First-principles data

PBEsol gives SrFeCoSi2 (space group I-4m2) an elastic tensor component C33 of 93.15 GPa, an elastic tensor component C44 of 79.73 GPa, a Poisson's ratio ν_H in the Hill approximation of 0.181, a longitudinal wave speed c_L in a polycrystal of 5.801 km s⁻¹, a shear sound speed (polycrystalline) of 3.619 km s⁻¹ and a Debye temperature Θ_D from the average sound velocity of 470.5 K.

WC gives BaPbSe2 (space group P4/mmm) an elastic tensor component C33 of 117.7 GPa, an elastic tensor component C44 of 12.38 GPa, a Poisson's ratio ν_H in the Hill approximation of 0.285, a longitudinal wave speed c_L in a polycrystal of 3.502 km s⁻¹, a shear sound speed (polycrystalline) of 1.919 km s⁻¹ and a Debye temperature Θ_D from the average sound velocity of 200.2 K.

r2SCAN gives NiCo3Si4 (space group R3) an elastic tensor component C33 of 407.9 GPa, an elastic tensor component C44 of 110.6 GPa, a Poisson's ratio ν_H in the Hill approximation of 0.285, a longitudinal wave speed c_L in a polycrystal of 7.665 km s⁻¹, a shear sound speed (polycrystalline) of 4.200 km s⁻¹ and a Debye temperature Θ_D from the average sound velocity of 634.0 K.

PBEsol predicts that RuNi2Ge3 (space group P4/mmm) has an elastic tensor component C33 of 242.6 GPa, an elastic tensor component C44 of 28.91 GPa, a Poisson's ratio ν_H in the Hill approximation of 0.398, a longitudinal wave speed c_L in a polycrystal of 4.993 km s⁻¹, a shear sound speed (polycrystalline) of 2.058 km s⁻¹ and a Debye temperature Θ_D from the average sound velocity of 295.9 K.

PBEsol gives MgTa2C (space group P63/mmc) an elastic tensor component C33 of 235.1 GPa, an elastic tensor component C44 of 91.01 GPa, a Poisson's ratio ν_H in the Hill approximation of 0.247, a longitudinal wave speed c_L in a polycrystal of 5.046 km s⁻¹, a shear sound speed (polycrystalline) of 2.925 km s⁻¹ and a Debye temperature Θ_D from the average sound velocity of 388.2 K.

PBEsol predicts that Ta2W2Mo (space group I4mm) has an elastic tensor component C33 of 440.2 GPa, an elastic tensor component C44 of 99.06 GPa, a Poisson's ratio ν_H in the Hill approximation of 0.320, a longitudinal wave speed c_L in a polycrystal of 4.968 km s⁻¹, a shear sound speed (polycrystalline) of 2.559 km s⁻¹ and a Debye temperature Θ_D from the average sound velocity of 336.7 K.

B3LYP predicts that KTlH2F4 (space group I422) has an elastic tensor component C33 of 44.74 GPa, an elastic tensor component C44 of 5.59 GPa, a Poisson's ratio ν_H in the Hill approximation of 0.339, a longitudinal wave speed c_L in a polycrystal of 2.919 km s⁻¹, a shear sound speed (polycrystalline) of 1.442 km s⁻¹ and a Debye temperature Θ_D from the average sound velocity of 193.0 K.

PBEsol gives Mg2Sc2Rh3 (space group R-3m) an elastic tensor component C33 of 148.6 GPa, an elastic tensor component C44 of 37.52 GPa, a Poisson's ratio ν_H in the Hill approximation of 0.324, a longitudinal wave speed c_L in a polycrystal of 5.053 km s⁻¹, a shear sound speed (polycrystalline) of 2.577 km s⁻¹ and a Debye temperature Θ_D from the average sound velocity of 331.2 K.

PBEsol gives KCs4CuO2Se (space group P4/mmm) an elastic tensor component C33 of 51.16 GPa, an elastic tensor component C44 of 4.86 GPa, a Poisson's ratio ν_H in the Hill approximation of 0.338, a longitudinal wave speed c_L in a polycrystal of 2.832 km s⁻¹, a shear sound speed (polycrystalline) of 1.402 km s⁻¹ and a Debye temperature Θ_D from the average sound velocity of 145.4 K.

HSE06 gives Ti3Ir2NiAl3 (space group P-62m) an elastic tensor component C33 of 307.7 GPa, an elastic tensor component C44 of 117.4 GPa, a Poisson's ratio ν_H in the Hill approximation of 0.266, a longitudinal wave speed c_L in a polycrystal of 6.253 km s⁻¹, a shear sound speed (polycrystalline) of 3.533 km s⁻¹ and a Debye temperature Θ_D from the average sound velocity of 478.8 K.

PBEsol predicts that SrCaNI (space group P-6m2) has an elastic tensor component C33 of 92.69 GPa, an elastic tensor component C44 of 27.32 GPa, a Poisson's ratio ν_H in the Hill approximation of 0.249, a longitudinal wave speed c_L in a polycrystal of 4.458 km s⁻¹, a shear sound speed (polycrystalline) of 2.579 km s⁻¹ and a Debye temperature Θ_D from the average sound velocity of 295.2 K.

PBEsol gives SrPt2GaAl (space group I-4m2) an elastic tensor component C33 of 146.1 GPa, an elastic tensor component C44 of 38.69 GPa, a Drude plasma energy ħω_p averaged over directions of 5.878 eV, an in-plane Drude plasma frequency of 6.405 eV, a bare c-axis plasma frequency ω_p,c of 4.647 eV and a bulk resistivity × MFP, directional mean of 11.03 10⁻¹⁶ Ω m².

BEEF-vdW gives CdSiTeO6 (space group P312) an elastic tensor component C33 of 142.3 GPa, an elastic tensor component C44 of 36.25 GPa, a Poisson's ratio ν_H in the Hill approximation of 0.295, a longitudinal wave speed c_L in a polycrystal of 5.983 km s⁻¹, a shear sound speed (polycrystalline) of 3.226 km s⁻¹ and a Debye temperature Θ_D from the average sound velocity of 468.7 K.

PBEsol gives Rb2LiIrCl6 (space group I4/m) an elastic tensor component C33 of 31.03 GPa, an elastic tensor component C44 of 11.42 GPa, a Poisson's ratio ν_H in the Hill approximation of 0.346, a longitudinal wave speed c_L in a polycrystal of 3.109 km s⁻¹, a shear sound speed (polycrystalline) of 1.509 km s⁻¹ and a Debye temperature Θ_D from the average sound velocity of 176.0 K.

PBEsol predicts that TiMoCN (space group R-3m) has an elastic tensor component C33 of 456.2 GPa, an elastic tensor component C44 of 207.0 GPa, a Poisson's ratio ν_H in the Hill approximation of 0.291, a longitudinal wave speed c_L in a polycrystal of 8.564 km s⁻¹, a shear sound speed (polycrystalline) of 4.650 km s⁻¹ and a Debye temperature Θ_D from the average sound velocity of 722.3 K.

PBEsol gives Sr3TiAl2O9 (space group P-3m1) an elastic tensor component C33 of 303.6 GPa, an elastic tensor component C44 of 97.68 GPa, a Poisson's ratio ν_H in the Hill approximation of 0.255, a longitudinal wave speed c_L in a polycrystal of 7.721 km s⁻¹, a shear sound speed (polycrystalline) of 4.426 km s⁻¹ and a Debye temperature Θ_D from the average sound velocity of 654.8 K.